Computed values

Compound, System, Functional, Remark, "Mean ICOHP of the intact back bonds to Ge, Si before the modification (surface Ge bonded to 1 Cl of the added atoms) [eV]", "Mean ICOHP of the intact back bonds to Ge, Si after the modification (surface Ge bonded to 1 Cl of the added atoms) [eV]"
Si0.5Ge0.5(100)-p(2×2) buckled dimers + 6.5 Cl/nm² (adsorbed on the bare surface), cell area 1.23 nm², r2SCAN+rVV10, from a provisional projection; one random arrangement of the alloy, -4.74, -5.08